First-principles data

Within DFT-PBEsol, WTi (Fd-3m, No. 227) is found to have an electron-phonon coupling constant λ of 0.866 and a mean free path l_e of conduction electrons at 300 K of 2.416 nm.

Within DFT-PBEsol, NaMg2InSe4 (I-42m, No. 121) is found to have a bulk modulus B_0 of 39 GPa.

Within DD-r2SCANH, CsInS2 (R-3m, No. 166) is found to have a theoretical direct band gap of 3.499 eV.

BaCdGa2Al (I-4m2, No. 119) was studied in DFT-PBEsol, where its frequency of the lowest Γ-point optical mode (negative values denote imaginary frequencies) equals 69.27 cm^-1.

Within DFT-HSE06, Hf2ZrTiO8 (Imm2, No. 44) is found to have a volume of 12.0 Å^3/atom.

LiGaGeSeS3 (P1, No. 1) was studied in PET-OMat-S+D3(BJ) (machine-learned potential), where its polycrystalline shear modulus in the Voigt-Reuss-Hill approximation equals 17.66 GPa, its Hill-averaged Young's modulus equals 44.74 GPa, its Poisson's ratio (Voigt–Reuss–Hill average) equals 0.267, its longitudinal acoustic velocity (polycrystalline average) equals 3.976 km/s, its aggregate shear-wave velocity V_S equals 2.243 km/s and its θ_D from the mean sound velocity equals 265.4 K.

Within DFT-HSE06, Rb3MoO3F3 (R3) is found to have a theoretical direct band gap of 5.569 eV.

Within WC, TiNbPtAl5 (Pmm2, No. 25) is found to have a density of electronic states g(E) within roughly 0.2 eV on either side of the Fermi level of 0.495 states/eV per atom.

PtZn2 (P-3m1, No. 164) was studied in DFT-r2SCAN, where its frequency of the lowest Γ-point optical mode (negative values denote imaginary frequencies) equals 82.89 cm^-1.

Within DFT-r2SCAN, CdPbSSe (P3m1) (on the lattice of CdHgSSe) (remark: without LO-TO splitting) is found to have a highest phonon wavenumber at q = 0 (without LO–TO splitting) of 320 cm^-1.

Within GAM, ScCd3AlO6 (R3m, No. 160) (remark: doubtful) is found to have an average high-frequency dielectric constant of 4.621 and a direction-averaged n(0) of 2.150.

SrTaN2 (R-3m) was studied in DFT (LDA), where its (ρλ)_ab equals 10.35 10⁻¹⁶ Ω m² and its c-axis resistivity–mean free path product equals 15.79 10⁻¹⁶ Ω m².

Within DFT-r2SCAN, Ti2W5 (R-3m, No. 166) is found to have a cell parameter a of 4.480 Å, a lattice parameter c of 19.13 Å, a density ρ of 15.20 g/cc and a mean nearest-neighbour distance of 2.688 Å.

Within HISS, Rh2ZnAl (Fm-3m, No. 225) (-1% uniaxial strain along [001]) is found to have a frequency of the lowest Γ-point optical mode (negative values denote imaginary frequencies) of 218.8 cm^-1.

Within DFT-PBEsol, InAlPSb (Pmm2, No. 25) is found to have a frequency of the lowest Γ-point optical mode (negative values denote imaginary frequencies) of 62.76 cm^-1, a κ_l,avg (300 K) of 17.86 W m-1 K-1 and a κ_l,avg (300 K, no isotope scattering) of 17.99 W m-1 K-1.

Within r2SCAN+D3(BJ), zinc silicon nitride (R3m, No. 160) is found to have an enthalpy of formation of -0.72 eV/atom.